At the MS-PBEl level, ScPt2In (P4/mmm) shows a calculated band gap E_g of 0.00 eV.
At the hybrid DFT (HSE06) level, Pb3ZnSTe2Se (Pm) shows a calculated band gap E_g of 1.21 eV.
According to hybrid DFT (HSE06), SrNiGe3 (Fmm2) has a calculated band gap E_g of 0.00 eV.
According to SCAN0, ZrPdSn (F-43m) (+1% biaxial strain in the (111) plane) has a calculated band gap E_g of 1.36 eV.
At the HISS level, MgHfZnGa (Pmmm) (on the lattice of MgTiZnGa) shows a calculated band gap E_g of 0.00 eV.
According to revM06, ordered Zn0.25Mg0.75S0.75Se0.25 (R3m) (on the lattice of CdMg3S3Se) has a calculated band gap E_g of 4.61 eV.
According to HSEsol, PtSeBr2 (P21/m) (on the lattice of PtTeBr2) has a calculated band gap E_g of 1.82 eV.
According to DFT (r2SCAN), Ag3AuO2 (R-3m) has a calculated band gap E_g of 0.64 eV.